Simulation summary

formula & space group & system & method & remark & result \\
\hline
OH⁻-induced splitting of WO$_{2}$(OH)-OWO$_{2}$OH (WO$_{3}$ model cluster) at its W–O bond under aqueous conditions & - & no further explicit waters, etchant at 1 mol/L, hydrolysis & ωB97M-V/SMD//B3LYP-D4 & this method missed its lab check; the change with temperature is unreliable; the metal has fewer neighbors than in many solids, so may react far more easily than its film; the metal may hold too few waters; with so few waters the separated reactants lie too high, so the etchant seems too reactive; ωB97M-V's barriers on metals are below measured ones; forms with a further bridge, which can be much lower, were left out & Gibbs energy barrier at 80 °C (largest rise from the reactants or any minimum reached first) 17.3 kJ/mol; log10 of the Eyring rate per bond in s⁻¹ (80 °C, 1 mol/L of etchant) 10.3 \\
the gas-phase dissociation ZrCl3(NHtBu) → ZrCl3 + NHtBu & - & - & PBE0-D3(BJ)//ωB97X-D3(BJ) & not checked against measurements & bond dissociation energy at 0 K 4.08 eV \\
P(CH$_{3}$)$_{3}$(ads) on Al-terminated CuAl$_{2}$(001), θ phase & - & - & rev-vdW-DF2 & - & shortest bond from adsorbate P to surface Al 2.48 Å; C-P bond length within the adsorbate 1.83 Å \\
the gas-phase dissociation CrBr → Cr + Br & - & - & PBE0-D3(BJ)//ωB97X-D3(BJ) & not checked against measurements; includes a large, rough spin-orbit shift & bond dissociation energy at 0 K 3.21 eV \\
splitting of the Si–O linkage of Si(NH$_{2}$)$_{3}$-OSiH$_{3}$ (a molecular model of silicon oxynitride) by a molecule of H$_{3}$PO$_{4}$ in aqueous media & - & 3 extra explicit H2O, [etchant] = 1 M, associative alternative to the lowest pathway found & PBE0-D3(BJ)/SMD//B3LYP-D4 & this method missed its lab check & Gibbs energy barrier at 25 °C (largest rise from the reactants or any minimum reached first) 113.5 kJ/mol \\
monoclinic HfO2 & P21/c & As on Hf's site, net spin 0 μB at charge -3 and 1 μB at charge -4 & hybrid DFT (HSE06) & one charge is never the lowest (negative U); the same atoms are lower as another defect; a lower electronic state was found; it has rearranged away from the named sites; one vibration describes it poorly; such barriers missed their lab check, and real ones can be far lower & classical capture barrier from the configuration-coordinate curves (electron capture at charge -3) 1.76 eV \\
SiH$_{3}$Br adsorbed on Si-terminated t-MoSi$_{2}$(112) & - & - & r2SCAN+rVV10//rev-vdW-DF2 & the same calculation in rev-vdW-DF2 missed its lab check & adsorption energy (negative if bound) -0.41 eV; formation energy (against SiH4(g), HBr(g) and H2(g)) -1.19 eV \\
Pt5CdAs & P4/mmm & r2SCAN structure & LAK & - & mean Fermi velocity 6.59 ×10⁵ m/s \\
CH2CCH2 adsorbed on Cu(111) & - & - & RPBE//rev-vdW-DF2 & the same calculation in rev-vdW-DF2 missed its lab check & adsorption energy (negative if bound) 0.34 eV; formation energy (against CH4(g) and H2(g)) 5.18 eV \\
isolated Se⁰–Sn⁰ atom pair & - & lowest-energy state found, μ > 0 for Sn(δ+) polarity & scalar-relativistic r2SCAN & - & dipole moment (1.3 Å apart) -0.66 D; dipole moment (1.4 Å apart) -0.57 D; dipole moment (1.5 Å apart) -0.40 D; dipole moment (1.6 Å apart) -0.16 D; dipole moment (1.8 Å apart) 0.53 D; dipole moment (2 Å apart) 1.38 D \\
amorphous In-Zn-O with In:Zn = 1:1 & - & O atom (bonded to 1 In and 3 Zn; 2.95 Å from the defect) at interstitial H (charge -1; as a hydroxyl; nearest metals In at 2.3 Å, In at 2.7 Å, Zn at 2.8 Å, In at 2.8 Å and Zn at 3.0 Å) & DFT (r2SCAN) & such values missed their lab check; a learned potential made the glass; it may ionize in a larger cell; metals trap two of the electrons, and in HSE06 such forms are almost never as stable as charge +1; includes a lasting rearrangement of the glass & quadrupole coupling C_Q of ¹⁷O 1.40 MHz; field-gradient asymmetry η 0.57 \\
W(110) with a terrace I density of 0.9 per nm² & - & etch step *WI3 + *I → WI4(g) (the W is an adatom, and takes I from the terrace), A = 1.13 nm² per surface cell & r2SCAN+rVV10 & the initial surface has a lower form; the open-shell product is less sure & zero-point correction to the reaction energy (to the separated products) -0.03 eV \\
diamond cubic Si & Fd-3m & interstitial Fe next to interstitial H, charge +2, Cs symmetry, local vibrational mode: the only one found about its light atoms, an asymmetric Si-H-Si stretch & DFT (r2SCAN) & further local modes may be missing; rough, as the stretch pulls hard on its neighbours & harmonic wavenumber 2014 cm-1; harmonic wavenumber (64-site cell, one k-point) 2049 cm-1; harmonic wavenumber (D in place of the defect's H) 1433 cm-1 \\
quartz (SiO$_{2}$) & P3$_{2}$21, trigonal & Be-on-Si substitution & r2SCAN with HSE06 band edges + a polaron self-interaction correction & an unsure finite-size correction & zero phonon line (electron capture at charge -1) 3.30 eV; relaxation energy (electron capture at charge -1) 1.34 eV; mean phonon energy (electron capture at charge -1) 100 meV; lower bound on the Huang Rhys factor (electron capture at charge -1) 13.4; classical barrier to nonradiative capture (electron capture at charge -1) 0.72 eV; emission width at 300 K (electron capture at charge -1) 0.88 eV \\
4H-SiC & P63mc & interstitial Ta, net spin 0 μB at charge +3 and 1 μB at charge +2 & HISS + one-dimensional multiphonon theory with HSE06 coupling & from an extrapolated curve; other routes probably dominate; such values missed their lab check badly, and real capture can be far faster & direct multiphonon capture cross-section at 300 K (electron capture at charge +3) 3.5e-24 cm² \\
gas-phase dissociative ionization e⁻ + GeCl2(NCMe) → GeCl2⁺ + MeCN + 2 e⁻ & - & NCMe: acetonitrile & B2GP-PLYP-D3(BJ)//ωB97X-D3(BJ) & not checked against measurements & thermochemical threshold energy at 0 K 10.59 eV \\
ferroelectric Pca21-phase Hf$_{0.25}$Zr$_{0.75}$O$_{2}$ with uncompensated V_O (6.25% of O sites) & - & cell and ions relaxed to zero stress, single Zr$_{24}$Hf$_{8}$O$_{60}$ SQS cell & r2SCAN+rVV10 & not checked against measurements & lattice constant a 5.254 Å; lattice constant b 5.053 Å; lattice constant c 5.043 Å \\
CH$_{3}$CH$_{2}$OH + O → CH$_{3}$CH$_{2}$O + OH reaction with all species adsorbed on Mo(110) & - & - & harmonic transition-state theory on optB88-vdW//rev-vdW-DF2 & the same calculation in rev-vdW-DF2 missed its lab check on barriers & log10 of the forward rate constant in s⁻¹ (200 °C, per site at unit coverages) 12.1; log10 of the forward rate constant in s⁻¹ (300 °C, per site at unit coverages) 12.2; log10 of the forward rate constant in s⁻¹ (400 °C, per site at unit coverages) 12.2; log10 of the backward rate constant in s⁻¹ (300 °C, per site at unit coverages) 7.9 \\
NH$_{2}$/NH-terminated amorphous Si$_{3}$N$_{4}$ (4.3 NH$_{2}$/nm², 4.3 NH/nm²) & - & reaction [C6H4S]H* + RuO4 → [C6H4S]ORuO2(OH)* at a full inhibitor layer of benzenethiol (bound by PhSH + NH2* → C6H5S* + NH3; 3.4 per nm²), slab cell with a surface area of 1.16 nm² & optB88-vdW//r2SCAN+rVV10 & not checked against measurements; its edge-sharing tetrahedra may be unusually reactive; one patch of a glass that a learned potential made; the slab has a lower form & transition-state energy (relative to the separated reactants) 0.31 eV; activation barrier (from the adsorbed state) 0.74 eV; reaction energy (from the separated reactants to the adsorbed products) -1.31 eV \\
amorphous In-Ga-Zn oxide (In:Ga:Zn = 3:1:2) & - & Zn atom (bonded to 4 O; 3.30 Å from the defect) at an O vacancy holding one H (charge +1; as H on metal; the missing O was bonded to 3 In and 1 Zn; nearest metals Zn at 2.0 Å, In at 2.2 Å, In at 2.5 Å, In at 2.5 Å and In at 3.6 Å) & HSE06 on r2SCAN geometries & such values missed their lab check; a learned potential made the glass & quadrupole coupling C_Q of ⁶⁷Zn 19.5 MHz \\
fourth intermediate in the aqueous cleavage of the Si-N bond of Si(NH2)2F-NHSiH3 (a cluster model of silicon nitride) by HF & - & 2 further explicit waters, etchant at 1 mol/L, associative path; at this point: adduct & B3LYP-D4/C-PCM & - & Si-N distance (bond to the leaving group) 1.989 Å; Si-O distance (new bond) 1.729 Å; angle between the new bond and the bond to the leaving group 92 degrees \\
acetic acid adsorbed on bare amorphous InGaZnO4 & - & molecularly adsorbed at 0.86 per nm² & HSE06-D3//r2SCAN+rVV10 & not checked against measurements; one small patch, and a learned potential made the glass; at best metastable, as a reacted form is lower in r2SCAN+rVV10 & adsorption energy (negative if bound) -1.71 eV \\
a-InGaZnO (In:Ga:Zn = 5:1:6) & - & O atom (bonded to 1 In and 3 Zn at 1.92 to 2.17 Å), quenched structure 3, no defects & LAK on r2SCAN geometries & such values missed their lab check; a learned potential made the glass; the sign means little, as η is near 1 & quadrupole coupling C_Q of ¹⁷O 2.48 MHz \\
solid Ga(C6H14NS)2Cl (C6H14NS has SMILES CN(C)CC(C)(C)[S-]) & - & molecular crystal, space group P212121, 4 formula units per primitive cell, hypothetical packing copied from the In analogue & r2SCAN-D4//rev-vdW-DF2 & the same calculation in rev-vdW-DF2 missed its lab check on differences between like compounds & static sublimation energy (no vibrations) 115.0 kJ/mol; sublimation enthalpy at 298 K (estimated as the static energy minus 2RT) 110.0 kJ/mol; D4 dispersion part of the static sublimation energy 73.0 kJ/mol \\
Ca$_{5}$Ag$_{3}$ & I4/mcm, tetragonal & r²SCAN geometry & hybrid DFT (HSE06) & - & product ρλ of resistivity and mean free path (constant mean free path, along a) 18.8 ×10⁻¹⁶ Ω m²; product ρλ of resistivity and mean free path (constant mean free path, along c) 21.3 ×10⁻¹⁶ Ω m²; product ρλ of resistivity and mean free path (constant mean free path, from the conductivity's mean over directions) 19.6 ×10⁻¹⁶ Ω m² \\
V_O defect in the interface region of a-HfO$_{2}$ on a-InGa$_{3}$Zn$_{2}$O$_{8}$ & - & 1.7 Å into the amorphous InGa3Zn2O8 from interface 2, total charge +2, reaction: H in the O vacancy + H on a nearby anion → the vacancy + H2 & r2SCAN + harmonic transition-state theory & one path at one site in one model; only H's modes are counted; no tunnelling; not checked against measurements & kinetic isotope effect on the forward rate, hydrogen over deuterium (at 125 °C) 3.6; kinetic isotope effect on the forward rate, hydrogen over deuterium (at 400 °C) 2.3; kinetic isotope effect on the reverse rate, hydrogen over deuterium (at 125 °C) 2.6; kinetic isotope effect on the reverse rate, hydrogen over deuterium (at 400 °C) 2.2 \\
*SiF2I2 → *SiFI2 + *F on Mo3Si(110) (Si-terminated) & - & - & r2SCAN+rVV10//rev-vdW-DF2 & the same calculation in rev-vdW-DF2 missed its lab check & activation barrier from the adsorbed reactant 1.52 eV; energy of the transition state relative to the gas-phase reactant -0.14 eV \\
antimony-doped o-Hf$_{0.5}$Zr$_{0.5}$O$_{2}$ (Pbcn), dopant content 6.25% of cation sites, compensating oxygen-vacancy content 1.56% of oxygen sites & - & cell and ions relaxed to zero stress, single Hf$_{15}$Zr$_{15}$Sb$_{2}$O$_{63}$ SQS cell & r2SCAN+rVV10 & not checked against measurements & shortest edge of the pseudocubic cell 4.982 Å; middle edge of the pseudocubic cell 5.210 Å; longest edge of the pseudocubic cell 5.661 Å \\
tetragonal P42/nmc phase of ZrO$_{2}$ with Al (6.25% of cation sites) and Gd (6.25% of cation sites), charge-balanced by vacancies on 3.12% of the O sublattice & - & cell and ions relaxed to zero stress, single Zr$_{28}$Al$_{2}$Gd$_{2}$O$_{62}$ SQS cell & DFT-LDA & the same calculation in r2SCAN+rVV10 missed its lab check & mean static permittivity (at fixed strain) 32.6; lowest principal static permittivity (at fixed strain) 28.6; middle principal static permittivity (at fixed strain) 31.5; highest principal static permittivity (at fixed strain) 37.9 \\
pristine AlN(10$\bar{1}$0) surface & - & etch step Cl2(g) → Cl (on 1 Al and 1 N) + Cl (on 1 Al) (Cl2 breaking its Cl-Cl bond), A = 0.93 nm² per surface cell & r2SCAN+rVV10 & not checked against measurements; no saddle was found; the barrier from the intact adsorbed state is unknown & activation barrier (from the start of the path) 0.00 eV \\
HfO$_{2}$, non-polar orthorhombic phase (Pbcn), W on 12.5% and compensating vacancies on 6.25% of cation sites & - & cell and ions relaxed to zero stress, single Hf$_{26}$W$_{4}$O$_{64}$ SQS cell & r2SCAN+rVV10 & not checked against measurements & calculated band gap (counting any defect levels) 3.48 eV \\
free-standing rutile (P42/mnm) SnO$_{2}$(101) slab with 10 cation layers & - & adsorbate-free & r2SCAN+rVV10 & not checked against measurements & mean bond length in cation layer 1 (counted from the surface, mean of both faces) 2.041 Å; mean bond length in cation layer 2 (counted from the surface, mean of both faces) 2.061 Å; mean bond length in cation layer 3 (counted from the surface, mean of both faces) 2.062 Å; mean bond length in cation layer 4 (counted from the surface, mean of both faces) 2.061 Å; mean bond length in cation layer 5 (counted from the surface, mean of both faces) 2.061 Å \\